Simulation summary

We ran PBEsol+DMFT on the (100) surface of O2 Ru1 (space group C2/m) (thickness t = 6.9 Å) and found that its largest lasting moment of a d shell in the paramagnet is 0.629 μB, its largest instantaneous moment of a d shell is 1.745 μB and its mass enhancement of the quasiparticles is 1.566. When Co8 Hf1 Mg3 (space group P3m1) is calculated with PBEsol+DMFT, the largest lasting moment of a d shell in the paramagnet is 0.461 μB and the largest instantaneous moment of a d shell is 1.478 μB. We ran PBEsol+DMFT on a Hg_Ga center in D03 Fe₃Ga (space group Fm3̄m) (doped with 12.5% mercury) and found that its largest lasting moment of a d shell in the paramagnet is 2.302 μB and its largest instantaneous moment of a d shell is 2.592 μB. We ran PBEsol+DMFT on a neutral Co vacancy in Sc2IrCo (space group Fm-3m) (32-atom cell) and found that its largest lasting moment of a d shell in the paramagnet is 0.444 μB and its largest instantaneous moment of a d shell is 1.473 μB. We ran PBEsol+DMFT on a neutral Au-on-V antisite in Hf2VAuC (space group P4/mmm) (30-atom cell) and found that its largest lasting moment of a d shell in the paramagnet is 1.087 μB and its largest instantaneous moment of a d shell is 2.037 μB. We ran PBEsol+DMFT on the (001) surface of Cr1 Nb1 Te5 (space group P2₁/m) (thickness t = 20.1 Å) and found that its largest lasting moment of a d shell in the paramagnet is 3.503 μB and its largest instantaneous moment of a d shell is 3.701 μB. When Zr2TiMnS6 (space group R3) is calculated with PBEsol+DMFT, the largest lasting moment of a d shell in the paramagnet is 4.002 μB and the largest instantaneous moment of a d shell is 4.101 μB. We ran PBEsol+DMFT on Cr1 Mo2 N1 Pt1 (space group P4/mmm) and found that its largest lasting moment of a d shell in the paramagnet is 1.172 μB and its largest instantaneous moment of a d shell is 2.362 μB.